Pt4B3 (space group C2/c) / PET-OMat-S (machine-learned potential) / lowest optical phonon at the zone centre (negative if imaginary) 38.65 cm⁻¹
Hf₃S₅Se, sheet, biaxial strain ε_∥ = +1.5% / PBEsol / lowest optical phonon at the zone centre (negative if imaginary) 51.11 cm⁻¹
ZrO2 (space group P42/nmc) / PBE / lowest optical phonon at the zone centre (negative if imaginary) 87.01 cm⁻¹
NbRu₄TaTi₂ (space group No. 123) / PET-OMat-S (machine-learned potential) / lowest optical phonon at the zone centre (negative if imaginary) 116.2 cm⁻¹
HfNb₂O₉Sr₃ (space group No. 164) / SevenNet-l3i5 (machine-learned potential) / lowest optical phonon at the zone centre (negative if imaginary) -57.92 cm⁻¹
Co₂Ni₂Si₇Sn (space group No. 42) / PET-OMat-S (machine-learned potential) / lowest optical phonon at the zone centre (negative if imaginary) 124.5 cm⁻¹
IrNiW₂ (space group No. 47) / PBE / lowest optical phonon at the zone centre (negative if imaginary) 91.48 cm⁻¹
antiperovskite Cr3GaN (space group Pm-3m) / PET-OMat-S (machine-learned potential) / lowest optical phonon at the zone centre (negative if imaginary) 92.40 cm⁻¹
ClPb₂Sb (space group No. 156) / PBE / lowest optical phonon at the zone centre (negative if imaginary) 38.20 cm⁻¹
rutile F₂Mg, uniaxially strained by -4.5% along [100], zero transverse strain / PBEsol / lowest optical phonon at the zone centre (negative if imaginary) 73.21 cm⁻¹ / mean electronic relative permittivity 2.011; vs measured: unstrained F2Mg (rutile, P42/mnm): electronic permittivity = 1.9
9R Li (space group R-3m), +2% uniaxial strain along [0001] / PET-MAD-S 1.6 (machine-learned potential) / lowest optical phonon at the zone centre (negative if imaginary) 102.2 cm⁻¹
BiSbTe₃, sheet / PBE+D3 / lowest optical phonon at the zone centre (negative if imaginary) 43.90 cm⁻¹
Pb₄SSeTe₂ (space group No. 25) / GFN1-xTB (tight binding) / lowest optical phonon at the zone centre (negative if imaginary) -156.1 cm⁻¹
In5GaAs6 (space group P-4m2), at 1 GPa / MACE-MPA-0 (machine-learned potential) / lowest optical phonon at the zone centre (negative if imaginary) 39.17 cm⁻¹
Al₂CuInO₄ (space group No. 187) / r²SCAN / lowest optical phonon at the zone centre (negative if imaginary) 61.96 cm⁻¹
SeTeW, sheet / PET-OMat-S (machine-learned potential) / lowest optical phonon at the zone centre (negative if imaginary) 77.37 cm⁻¹
AsIn₃Sb₂ (space group No. 44), P = 4 GPa / PET-OMat-S (machine-learned potential) / lowest optical phonon at the zone centre (negative if imaginary) 29.91 cm⁻¹
AlAsGaN (space group No. 156) / PBEsol (remark: doubtful: differences from other cells or methods may come from unequal k-meshes, smearings or other settings) / lowest optical phonon at the zone centre (negative if imaginary) 90.26 cm⁻¹
GeSi (space group No. 187), +2.4% (101̄0) biaxial strain, out-of-plane dimension fixed / Tersoff (force field) / lowest optical phonon at the zone centre (negative if imaginary) 83.62 cm⁻¹
rock-salt PbTe, +2% axial strain in the [001] direction / PBE / lowest optical phonon at the zone centre (negative if imaginary) -32.66 cm⁻¹
CdPbSSe (space group No. 160) / PBE / lowest optical phonon at the zone centre (negative if imaginary) 28.73 cm⁻¹
LiNaNb₂O₆ (space group No. 146), P = 8 GPa / PBEsol / lowest optical phonon at the zone centre (negative if imaginary) 136.4 cm⁻¹ / mean electronic relative permittivity 5.535 / long-wavelength refractive index (mean over directions) 2.353 / birefringence (extraordinary less ordinary index) -0.030
AlTaCSi (space group R3m) / PET-OMat-S (machine-learned potential) / lowest optical phonon at the zone centre (negative if imaginary) 154.2 cm⁻¹
AsGa, uniaxially strained by +2% along [111], zero transverse strain / PBEsol / lowest optical phonon at the zone centre (negative if imaginary) 252.7 cm⁻¹